Computed values

We ran r2SCAN on SrLaAg10 (Pmmm) and found that its La 5d electron count per atom (filled states) is 2.2, its band center ε_5d − EF of occupied La states is -2.25 eV, its La 4f electron count per atom (filled states) is 0.1, its band center ε_4f − EF of occupied La states is -2.40 eV, its Ag 4d electron count per atom (filled states) is 9.9 and its band center ε_4d − EF of occupied Ag states is -4.93 eV.

When LaCuSnS₃ (Pnma, orthorhombic) is calculated with r2SCAN, the mean net atomic charge of La from Bader analysis is 1.90 e, the mean net atomic charge of Cu from Bader analysis is 0.48 e, the mean net atomic charge of Sn from Bader analysis is 1.10 e and the mean net atomic charge of S from Bader analysis is -1.16 e.

We ran r2SCAN on NiPdSi₂ (P2₁/m, monoclinic) and found that its electric field gradient Vzz at Ni is -2.24 ×10²¹ V/m², its nickel electric field gradient (EFG) asymmetry parameter is 0.35, its magnitude of CQ(Ni) is 8.76 MHz, its maximum nickel nuclear quadrupole resonance (NQR) frequency is 4.47 MHz, its electric field gradient Vzz at Pd is 4.13 ×10²¹ V/m² and its palladium electric field gradient (EFG) asymmetry parameter is 0.41.

When LaAuInGa2 (Imm2) is calculated with r2SCAN, the Drude plasma energy ħΩ_p is 3.97 eV, the root-mean-square Fermi velocity is 7.24 ×10⁵ m/s, the product of resistivity and mean free path is 24.0 ×10⁻¹⁶ Ω m², the plasma frequency along the direction where it is lowest is 3.32 eV, the maximum Drude plasma frequency is 4.38 eV and the resistivity × MFP along the best axis is 21.5 ×10⁻¹⁶ Ω m².

We ran r2SCAN on BaAg4Se3 (Cmcm) and found that its bulk-to-shear modulus ratio is 5.92, its vl is 2.90 km s⁻¹, its transverse speed of sound is 1.08 km s⁻¹, its Debye-averaged speed of sound is 1.22 km s⁻¹, its Debye temperature TD is 126 K and its amorphous limit of the lattice thermal conductivity is 0.34 W m-1 K-1.

When CoGa₂TiO₆ (R3, rhombohedral) is calculated with r2SCAN+U, the average electron effective mass is 4.60 mₑ.

When MgTiAg₂ (Fm3̄m, cubic) is calculated with r2SCAN, the Drude plasma energy ħΩ_p is 3.45 eV, the root-mean-square Fermi velocity is 3.73 ×10⁵ m/s and the product of resistivity and mean free path is 17.2 ×10⁻¹⁶ Ω m².

When Rb2Y2PaTe6 (C2/m) is calculated with r2SCAN+rVV10, the Te 5s electron count per atom (filled states) is 1.7, the Te 5s-band center vs. VBM (occupied states) is -10.81 eV, the Te 5p electron count per atom (filled states) is 4.7 and the Te 5p-band center vs. VBM (occupied states) is -2.42 eV.